According to r²SCAN, Yb3InC (space group Pm-3m) has an Yb 5d PDOS at E_F (states/eV/Yb atom) of 0.61, an Yb 4f PDOS at E_F (states/eV/Yb atom) of 2.58, an In 5s PDOS at E_F (states/eV/In atom) of 0.015, an In 5p PDOS at E_F (states/eV/In atom) of 1.10 and a C 2p PDOS at E_F (states/eV/C atom) of 0.76. According to r²SCAN, Sc3PtSn3 (space group #12) has a Sc 3d PDOS at E_F (states/eV/Sc atom) of 0.80, a Pt 5d PDOS at E_F (states/eV/Pt atom) of 0.19, a Sn 5s PDOS at E_F (states/eV/Sn atom) of 0.017 and a Sn 5p PDOS at E_F (states/eV/Sn atom) of 0.29. According to r²SCAN, La3ON2 (space group #164) has a La 5d PDOS at E_F (states/eV/La atom) of 0.34, a La 4f PDOS at E_F (states/eV/La atom) of 0.051, a N 2p PDOS at E_F (states/eV/N atom) of 0.037 and an O 2p PDOS at E_F (states/eV/O atom) of 0.024. According to r²SCAN, MnAs4 (space group #12) has a Mn 3d PDOS at E_F (states/eV/Mn atom) of 0.60, an As 4s PDOS at E_F (states/eV/As atom) of 0.043 and an As 4p PDOS at E_F (states/eV/As atom) of 0.29. At the r²SCAN level, La8NiGa2 (space group #12) shows a La 5d PDOS at E_F (states/eV/La atom) of 0.78, a La 4f PDOS at E_F (states/eV/La atom) of 0.096, a Ni 3d PDOS at E_F (states/eV/Ni atom) of 0.43, a Ga 4s PDOS at E_F (states/eV/Ga atom) of 0.023 and a Ga 4p PDOS at E_F (states/eV/Ga atom) of 0.23. According to r²SCAN+U, SnMoO2 (space group #13) has a Sn 5s PDOS at E_F (states/eV/Sn atom) of 0.11, a Sn 5p PDOS at E_F (states/eV/Sn atom) of 0.24, a Mo 4d PDOS at E_F (states/eV/Mo atom) of 0.032 and an O 2p PDOS at E_F (states/eV/O atom) of 0.033. At the r²SCAN level, Ba6RhAu3 (space group P21/c) shows a Ba 5d PDOS at E_F (states/eV/Ba atom) of 0.69, a Rh 4d PDOS at E_F (states/eV/Rh atom) of 0.13 and an Au 5d PDOS at E_F (states/eV/Au atom) of 0.024. According to r²SCAN, Rh4PdPt4 (space group #139) has a Rh 4d PDOS at E_F (states/eV/Rh atom) of 1.60, a Pd 4d PDOS at E_F (states/eV/Pd atom) of 0.86 and a Pt 5d PDOS at E_F (states/eV/Pt atom) of 1.05. According to r²SCAN, Sc2VCo3 (space group #194) has a Sc 3d PDOS at E_F (states/eV/Sc atom) of 0.48, a V 3d PDOS at E_F (states/eV/V atom) of 1.03 and a Co 3d PDOS at E_F (states/eV/Co atom) of 0.72. According to r²SCAN, CoRh3Ir12 (space group P4/mmm) has a Co 3d PDOS at E_F (states/eV/Co atom) of 0.86, a Rh 4d PDOS at E_F (states/eV/Rh atom) of 0.82 and an Ir 5d PDOS at E_F (states/eV/Ir atom) of 0.85. At the r²SCAN level, Pt7InGe2Bi2 (space group I4/mmm) shows a Pt 5d PDOS at E_F (states/eV/Pt atom) of 0.38, an In 5s PDOS at E_F (states/eV/In atom) of 0.35, an In 5p PDOS at E_F (states/eV/In atom) of 0.22, a Ge 4s PDOS at E_F (states/eV/Ge atom) of 0.052, a Ge 4p PDOS at E_F (states/eV/Ge atom) of 0.56 and a Bi 6s PDOS at E_F (states/eV/Bi atom) of 0.050. At the r²SCAN level, ordered Mn3Ga0.5Al0.5 (space group #123) shows a Mn 3d PDOS at E_F (states/eV/Mn atom) of 0.63, a Ga 4s PDOS at E_F (states/eV/Ga atom) of 0.045, a Ga 4p PDOS at E_F (states/eV/Ga atom) of 0.40 and an Al 3p PDOS at E_F (states/eV/Al atom) of 0.29. According to r²SCAN+rVV10, Ba2CaAg3Sb4 (space group #115) has a Ba 5d PDOS at E_F (states/eV/Ba atom) of 0.071, a Ca 3d PDOS at E_F (states/eV/Ca atom) of 0.023, an Ag 4d PDOS at E_F (states/eV/Ag atom) of 0.032, a Sb 5s PDOS at E_F (states/eV/Sb atom) of 0.020 and a Sb 5p PDOS at E_F (states/eV/Sb atom) of 0.19. At the r²SCAN level, Zr6CoAl2 (space group P-62m) shows a Zr 4d PDOS at E_F (states/eV/Zr atom) of 1.07, a Co 3d PDOS at E_F (states/eV/Co atom) of 0.57 and an Al 3p PDOS at E_F (states/eV/Al atom) of 0.37. At the r²SCAN level, NiPd3Ge2 (space group #72) shows a Ni 3d PDOS at E_F (states/eV/Ni atom) of 0.22, a Pd 4d PDOS at E_F (states/eV/Pd atom) of 0.087, a Ge 4s PDOS at E_F (states/eV/Ge atom) of 0.036 and a Ge 4p PDOS at E_F (states/eV/Ge atom) of 0.17. According to r²SCAN, LaRuGe3 (space group #107) has a La 5d PDOS at E_F (states/eV/La atom) of 0.27, a La 4f PDOS at E_F (states/eV/La atom) of 0.10, a Ru 4d PDOS at E_F (states/eV/Ru atom) of 0.66, a Ge 4s PDOS at E_F (states/eV/Ge atom) of 0.050 and a Ge 4p PDOS at E_F (states/eV/Ge atom) of 0.22.